{"formula": "ottemannite (Sn2S3)", "sg": "Pnma", "case": "+1% uniaxial strain along [010]", "xc": "r2SCAN+rVV10", "theoretical Eg (direct) [eV]": 1.171}
{"formula": "PNO2F6", "sg": "C2/m", "case": "at 1 GPa", "xc": "HISS", "theoretical Eg (direct) [eV]": 7.021}
{"formula": "VMoNbS6", "sg": "Cm", "case": "+2% biaxial strain in the (001) plane", "xc": "HSE06+D3(BJ)", "cell volume per atom [Å3/atom]": 17.3}
{"formula": "LiVOsSi", "sg": "F-43m", "xc": "PET-MAD-S 1.6 (machine-learned potential)", "enthalpy of formation [eV/atom]": -0.43}
{"formula": "TaAu", "sg": "Cmme", "case": "at 20 GPa", "xc": "WC", "lowest zone-center optical phonon frequency (negative if imaginary) [cm⁻¹]": 66.96}
{"formula": "Au5Pb", "sg": "R32", "xc": "MACE-MPA-0 (machine-learned potential)", "enthalpy of formation [eV/atom]": 0.03}
{"formula": "CsNbO3", "sg": "R3m", "xc": "HSE06+BSE", "binding energy of the lowest zero-momentum exciton [eV]": 1.316, "photon energy of the first optically allowed exciton resonance [eV]": 4.449, "n(589 nm) with excitonic effects": 2.171}
{"formula": "InAlPSb", "sg": "P2221", "xc": "r2SCAN meta-GGA", "theoretical Eg (direct) [eV]": 0.662}
{"formula": "CaPdZn", "sg": "Imma", "xc": "optPBE-vdW", "density of states within about 0.2 eV of the Fermi energy [states/eV per atom]": 0.543}
{"formula": "In3Ga2N5", "sg": "I-4m2", "xc": "DFT (PBEsol)", "remark": "doubtful: two programs disagree under PBEsol", "enthalpy of formation [eV/atom]": -0.18}
{"formula": "BaPd3Ga2", "sg": "P6/mmm", "xc": "MACE-MPA-0 (machine-learned potential)", "remark": "without LO-TO splitting", "highest optical phonon frequency at Γ [cm⁻¹]": 171}
{"formula": "TiSn2S4Se2", "sg": "P-3m1", "xc": "r2SCAN+rVV10", "theoretical energy band gap [eV]": 0.59}